DFT results

HSE06 predicts that a neutral vacant Zn site (site 1 of 2) in ordered Cd0.4Hg0.2Zn0.4S (No. 8) (30-atom supercell) has a calculated largest gap near EF of 1.960 eV and a calculated HOMO-LUMO gap of 0.000 eV. LAK gives a neutral Pb vacancy in TiPdPb (F-43m) (24-atom cell) a calculated HOMO-LUMO gap of 0.000 eV. r²SCAN+rVV10 gives a neutral Br-on-Pb antisite in BaPbHgO2Br2 (No. 8) (28-atom supercell) (remark: doubtful) a calculated largest gap near EF of 1.282 eV. HISS predicts that the Pt3Ag (11-20) surface (No. 166) (5.5 Å thick film) has a calculated band gap Eg of 0.0 eV. PET-OMat-S (machine-learned potential) gives Ti2TaSn (No. 123) a volume of 18 Å3/atom. r2SCAN gives a neutral B-on-Zn antisite in Sc2Rh5ZnB2 (No. 127) (40 atoms per supercell, pure elements as reference) an energy of formation of 1.3 eV. optB88-vdW gives a substitutional Sc impurity at the U site (site 1 of 4) in U4B3C5 (No. 25) (25% Sc doping) a D(E) averaged from about 0.4 eV below to about 0.4 eV above EF of 0.932 states/eV per atom. PBEsol predicts that Bi substituting for Sn in CrRh2Sn (I4/mmm) (1 in 8) has a length of lattice vector a of 4.035 angstrom, a unit-cell edge length c of 7.285 angstrom, an average nearest-neighbor distance at the 12-coordinate dopant site of 2.796 angstrom and a relative change in mean atomic volume of 0.771 %.